## Lu2S3 (lutetium sulfide) (space group Pnma), +2% [001] uniaxial strain
DFT-r2SCAN results
hole mass (harmonic mean over directions): 0.525 m_e
energy relative to the unstrained cell: 1.993 meV/atom
uniaxial stress, positive in tension: 1.483 GPa

## Li4MgP2 (space group P42/mnm)
DFT-PBEsol results
hole mass (harmonic mean over directions): 0.416 m_e

## CClN (space group Pmmn), external pressure of 3 GPa
DFT (LDA) results
hole mass (harmonic mean over directions): 1.758 m_e

## Al2In3PSb4 (space group C2), biaxially strained by +1.5% in the (001) plane
WC results
remark: doubtful: the gap is so narrow that the bands may be inverted
hole mass (harmonic mean over directions): 0.056 m_e

## AcLaBa2O4Cl2 (space group Amm2)
r2SCAN+rVV10 results
remark: doubtful
hole mass (harmonic mean over directions): 3.293 m_e

## C6H5NO3 (space group P21/m), external pressure of 1 GPa
r2SCAN+D3(BJ) results
hole mass (harmonic mean over directions): 2.206 m_e

## PtS (platinum(II) sulfide) (space group P42/mmc)
DFT (LDA) results
hole mass (harmonic mean over directions): 0.314 m_e

## KAuSe2O8 (space group P-1)
HLE16 results
remark: doubtful
hole mass (harmonic mean over directions): 6.149 m_e

## wurtzite cadmium sulfide, -0.5% [1-100] uniaxial strain
PBEsol+D3(BJ) results
hole mass (harmonic mean over directions): 0.310 m_e
observed: unstrained CdS (wurtzite, P63mc): hole mass 0.8 m_e

## W4S3Se5 (space group Pm), biaxially strained by +0.8% in the (001) plane
r2SCAN+D3(BJ) results
hole mass (harmonic mean over directions): 0.713 m_e
energy relative to the unstrained cell: 1.957 meV/atom
mean in-plane stress, positive in tension: 2.065 GPa

## SrRbCl3 (space group P4/mbm)
vdW-DF-cx results
remark: doubtful
hole mass (harmonic mean over directions): 1.820 m_e

## Cd2UO5 (space group C2/c)
TASK results
hole mass (harmonic mean over directions): 2.212 m_e

## C2H7N3S2 (space group P-1), external pressure of 2 GPa
r2SCAN+rVV10 results
remark: doubtful
hole mass (harmonic mean over directions): 3.655 m_e

## Cs3ScF6 (cesium hexafluoroscandate) (space group Fm-3m)
DFT-PBEsol results
remark: doubtful
hole mass (harmonic mean over directions): 1.785 m_e

## C18H15IF3NO (space group P1)
TASK results
remark: doubtful
hole mass (harmonic mean over directions): 3.366 m_e

## C8H6S2 (space group P21/c), +0.75% uniaxial strain along [001]
r2SCAN+D3(BJ) results
remark: doubtful
hole mass (harmonic mean over directions): 3.969 m_e